DFT results

Task: estimate the ωB97X-D3(BJ) result for an intermediate of the gas-phase ligand exchange Ti(N(CH3)2)4 + BH3 → TiH(N(CH3)2)3 + BH2N(CH3)2 (singlet, with both the old and the new bonds).
Answer: interatomic distance R(Ti-N) for the bond cleaved during the reaction 2.15 Å, Ti–N Mayer BO (bond cleaved in the reaction) 0.41, interatomic distance R(B-H) for the bond cleaved during the reaction 1.25 Å, B–H Mayer BO (bond cleaved in the reaction) 0.76, distance between the Ti and H atoms that become bonded in the reaction 2.11 Å and Mayer bond index of the Ti-H bond that the reaction creates 0.16

Q: What does ωB97X-D3(BJ) give for the transition state of the gas-phase reaction Ti(N(CH3)2)4 + Si(OH)(NH2)3 → Ti(OSi(NH2)3)(N(CH3)2)3 + HN(CH3)2 (singlet path; second reactant: a molecular model of a silanol on nitride; surface modeled: silicon nitride)?
A: The length of the breaking Ti–N bond is 2.07 Å, the bond order (Mayer) of the Ti–N bond undergoing cleavage is 0.75, the length of the breaking H–O bond is 1.06 Å, the bond order (Mayer) of the H–O bond undergoing cleavage is 0.68, the forming Ti–O bond length is 2.22 Å and the Mayer bond index for the forming Ti-O bond is 0.40.

Q: What does B3LYP-D4/C-PCM give for Ti(OOH)(OH)<sub>2</sub>-NHTi(OH)<sub>3</sub>(aq) (before any attack on the bond shown by the dash, its lowest tautomer has a proton moved)?
A: The Ti–N distance to the leaving group is 2.068 Å.

Q: What does B3LYP-D4/C-PCM give for the second intermediate in the aqueous cleavage of the Ti-N bond of Ti(OH)3-NHTi(OH)3 (a cluster model of the oxidised surface of a nitride of Ti) by HF2⁻ with NH4⁺ (3 further explicit waters, etchant at 1 mol/L, its parts already together, a path on which the metal first binds the new group; at this point: with the bond whole and a new group other than water on the metal)?
A: The Ti–N distance to the leaving group is 2.215 Å.